DFT results

When CCCCC* dissociation into CCCC* and C* on Ir(111) is calculated with harmonic transition-state theory on rev-vdW-DF2 (remark: this method missed its lab check on barriers), the decadic logarithm of the forward rate coefficient in s⁻¹ at 200 °C is -0.7, the decadic logarithm of the forward rate coefficient in s⁻¹ at 300 °C is 1.6, the decadic logarithm of the forward rate coefficient in s⁻¹ at 400 °C is 3.2 and the base-10 logarithm of the per-site reverse rate constant in s⁻¹ at 300 °C and unit coverages is 1.2. We ran harmonic transition-state theory on r²SCAN+rVV10//rev-vdW-DF2 on the reaction SiBr3I* → SiBr2I* + Br* on Si-terminated C54-TiSi2(111) (remark: the same calculation in rev-vdW-DF2 missed its lab check on barriers) and found that its decadic logarithm of the forward rate coefficient in s⁻¹ at 200 °C is 8.1, its decadic logarithm of the forward rate coefficient in s⁻¹ at 300 °C is 8.9, its decadic logarithm of the forward rate coefficient in s⁻¹ at 400 °C is 9.4, its base-10 logarithm of the per-site reverse rate constant in s⁻¹ at 300 °C and unit coverages is -0.8 and its log10 of the fraction of gas-phase collisions with the surface that lead to reaction at 300 °C is -4.2. We ran harmonic transition-state theory on rev-vdW-DF2 on the elementary step Ru(PF$_{3}$)* → Ru* + PF$_{3}$* over the (0001) facet of ruthenium with phosphorus preadsorbed at 5.9 atoms nm⁻² (A = 1.02 nm²) (remark: this method missed its lab check on clean surfaces' barriers; the surface itself rearranges; the barrier may be too low, as DFT didn't follow the whole path) and found that its decadic logarithm of the forward rate coefficient in s⁻¹ at 200 °C is -1.2, its decadic logarithm of the forward rate coefficient in s⁻¹ at 300 °C is 1.4 and its decadic logarithm of the forward rate coefficient in s⁻¹ at 400 °C is 3.3. When the fragmentation of adsorbed SiClOCH$_{3}$ into CH$_{3}$O and SiCl adspecies on Si-terminated NbSi$_{2}$(10-12) is calculated with harmonic transition-state theory on rev-vdW-DF2 (remark: this method missed its lab check on barriers; the barrier may be too low, as DFT didn't follow the whole path), the decadic logarithm of the forward rate coefficient in s⁻¹ at 200 °C is 11.4, the decadic logarithm of the forward rate coefficient in s⁻¹ at 300 °C is 11.6, the decadic logarithm of the forward rate coefficient in s⁻¹ at 400 °C is 11.7 and the base-10 logarithm of the per-site reverse rate constant in s⁻¹ at 300 °C and unit coverages is 6.2. When the fragmentation of adsorbed CH$_{2}$CHCH into C$_{2}$H$_{2}$ and CH$_{2}$ adspecies on Si-terminated NiSi$_{2}$(111) is calculated with harmonic transition-state theory on optB88-vdW//rev-vdW-DF2 (remark: the same calculation in rev-vdW-DF2 missed its lab check on barriers), the decadic logarithm of the forward rate coefficient in s⁻¹ at 200 °C is -6.9, the decadic logarithm of the forward rate coefficient in s⁻¹ at 300 °C is -3.4, the decadic logarithm of the forward rate coefficient in s⁻¹ at 400 °C is -0.9 and the base-10 logarithm of the per-site reverse rate constant in s⁻¹ at 300 °C and unit coverages is 5.2. We ran harmonic transition-state theory on RPBE//rev-vdW-DF2 on the reaction SiC* → C* + Si* on Rh(111) and found that its decadic logarithm of the forward rate coefficient in s⁻¹ at 200 °C is 10.2, its decadic logarithm of the forward rate coefficient in s⁻¹ at 300 °C is 10.6, its decadic logarithm of the forward rate coefficient in s⁻¹ at 400 °C is 10.9 and its base-10 logarithm of the per-site reverse rate constant in s⁻¹ at 300 °C and unit coverages is 7.7. We ran harmonic transition-state theory on r²SCAN+rVV10//rev-vdW-DF2 on the reaction chd* → cyclo[CH2CHCHCHCHCH]* + H* on Si-terminated tetragonal MoSi2(112) (chd: 1,3-cyclohexadiene) (remark: the same calculation in rev-vdW-DF2 missed its lab check on barriers) and found that its decadic logarithm of the forward rate coefficient in s⁻¹ at 200 °C is -0.7, its decadic logarithm of the forward rate coefficient in s⁻¹ at 300 °C is 1.9, its decadic logarithm of the forward rate coefficient in s⁻¹ at 400 °C is 3.7, its base-10 logarithm of the per-site reverse rate constant in s⁻¹ at 300 °C and unit coverages is 2.0 and its log10 of the fraction of gas-phase collisions with the surface that lead to reaction at 300 °C is 0.0. We ran harmonic transition-state theory on r²SCAN+rVV10//rev-vdW-DF2 on the bond scission of adsorbed MoOF$_{2}$ that gives MoF$_{2}$* and O* on molybdenum (110) (remark: the same calculation in rev-vdW-DF2 missed its lab check on barriers; the saddle has no imaginary mode on a rigid slab; the barrier may be too low, as DFT didn't follow the whole path) and found that its decadic logarithm of the forward rate coefficient in s⁻¹ at 200 °C is 9.9, its decadic logarithm of the forward rate coefficient in s⁻¹ at 300 °C is 10.3, its decadic logarithm of the forward rate coefficient in s⁻¹ at 400 °C is 10.7 and its base-10 logarithm of the per-site reverse rate constant in s⁻¹ at 300 °C and unit coverages is 4.4. We ran harmonic transition-state theory on r²SCAN+rVV10//rev-vdW-DF2 on the CH$_{3}$CH(CH$_{3}$)NC(CH$_{3}$)O + O → CH$_{3}$CH(CH$_{2}$)NC(CH$_{3}$)O + OH reaction with all species adsorbed on Co(0001) (remark: the same calculation in rev-vdW-DF2 missed its lab check on barriers) and found that its log10 of the forward rate constant in site⁻¹ s⁻¹ at 200 °C and unit coverages is -1.3, its log10 of the forward rate constant in site⁻¹ s⁻¹ at 300 °C and unit coverages is 1.2, its log10 of the forward rate constant in site⁻¹ s⁻¹ at 400 °C and unit coverages is 2.9 and its base-10 logarithm of the per-site reverse rate constant in s⁻¹ at 300 °C and unit coverages is 2.4. We ran harmonic transition-state theory on optB88-vdW//rev-vdW-DF2 on Ti(NH$_{2}$)* → Ti* + NH$_{2}$* on the N/Ti-terminated (100) surface of TiN (remark: the same calculation in rev-vdW-DF2 missed its lab check on barriers) and found that its decadic logarithm of the forward rate coefficient in s⁻¹ at 200 °C is -3.8, its decadic logarithm of the forward rate coefficient in s⁻¹ at 300 °C is -1.0, its decadic logarithm of the forward rate coefficient in s⁻¹ at 400 °C is 1.0 and its base-10 logarithm of the per-site reverse rate constant in s⁻¹ at 300 °C and unit coverages is 10.5. When dissociation of adsorbed CHOH into adsorbed HCO and an adsorbed H atom on Ni-terminated δ-Ni$_{2}$Si(100) (axes b < a < c) is calculated with harmonic transition-state theory on RPBE//rev-vdW-DF2, the decadic logarithm of the forward rate coefficient in s⁻¹ at 200 °C is 9.8, the decadic logarithm of the forward rate coefficient in s⁻¹ at 300 °C is 10.4, the decadic logarithm of the forward rate coefficient in s⁻¹ at 400 °C is 10.8 and the base-10 logarithm of the per-site reverse rate constant in s⁻¹ at 300 °C and unit coverages is 5.7. We ran harmonic transition-state theory on optB88-vdW//rev-vdW-DF2 on the reaction Co(CO)* → Co* + CO* on Si-terminated CoSi2(111) precovered with 2.7 Co per nm² (A = 1.12 nm²) (remark: the same calculation in rev-vdW-DF2 missed its lab check on clean surfaces' barriers; only an estimate, as no saddle converged) and found that its decadic logarithm of the forward rate coefficient in s⁻¹ at 200 °C is 0.8, its decadic logarithm of the forward rate coefficient in s⁻¹ at 300 °C is 2.8 and its decadic logarithm of the forward rate coefficient in s⁻¹ at 400 °C is 4.2. We ran harmonic transition-state theory on r²SCAN+rVV10//rev-vdW-DF2 on the reaction AlCpCl2* → AlCpCl* + Cl* on Al-terminated RuAl(100) (remark: the same calculation in rev-vdW-DF2 missed its lab check on barriers) and found that its decadic logarithm of the forward rate coefficient in s⁻¹ at 200 °C is 7.4, its decadic logarithm of the forward rate coefficient in s⁻¹ at 300 °C is 8.4, its decadic logarithm of the forward rate coefficient in s⁻¹ at 400 °C is 9.0, its base-10 logarithm of the per-site reverse rate constant in s⁻¹ at 300 °C and unit coverages is 12.4 and its log10 of the fraction of gas-phase collisions with the surface that lead to reaction at 300 °C is 0.0. We ran harmonic transition-state theory on rev-vdW-DF2 on Al(CH$_{3}$CH(CH$_{2}$)CH$_{3}$)F$_{2}$* → Al(CH$_{3}$CH(CH$_{2}$)CH$_{3}$)F* + F* on the Al/Co-terminated CoAl(110) surface (remark: this method missed its lab check on barriers) and found that its decadic logarithm of the forward rate coefficient in s⁻¹ at 200 °C is 5.7, its decadic logarithm of the forward rate coefficient in s⁻¹ at 300 °C is 7.1, its decadic logarithm of the forward rate coefficient in s⁻¹ at 400 °C is 8.0, its base-10 logarithm of the per-site reverse rate constant in s⁻¹ at 300 °C and unit coverages is 11.7 and its log10 of the fraction of gas-phase collisions with the surface that lead to reaction at 300 °C is 0.0. When the reaction of adsorbed Ta(CH$_{3}$)$_{3}$Cl$_{2}$ with adsorbed Al to form adsorbed Ta(CH$_{3}$)$_{3}$Cl and adsorbed AlCl on the Al-terminated (110) facet of Al$_{3}$Ta is calculated with harmonic transition-state theory on RPBE//rev-vdW-DF2 (remark: an adsorbed state has a lower form, perhaps behind a barrier; the path may rise further; only an estimate, as no saddle converged), the log10 of the forward rate constant in site⁻¹ s⁻¹ at 200 °C and unit coverages is 6.3, the log10 of the forward rate constant in site⁻¹ s⁻¹ at 300 °C and unit coverages is 7.1 and the log10 of the forward rate constant in site⁻¹ s⁻¹ at 400 °C and unit coverages is 7.7. When the elementary step Ti(CH$_{3}$)$_{2}$* → Ti(CH$_{2}$)(CH$_{3}$)* + H* on the Si-terminated (210) surface of TiSi (cell with b < c < a) is calculated with harmonic transition-state theory on rev-vdW-DF2 (remark: this method missed its lab check on barriers), the decadic logarithm of the forward rate coefficient in s⁻¹ at 200 °C is 3.3, the decadic logarithm of the forward rate coefficient in s⁻¹ at 300 °C is 5.1, the decadic logarithm of the forward rate coefficient in s⁻¹ at 400 °C is 6.3 and the base-10 logarithm of the per-site reverse rate constant in s⁻¹ at 300 °C and unit coverages is 7.7.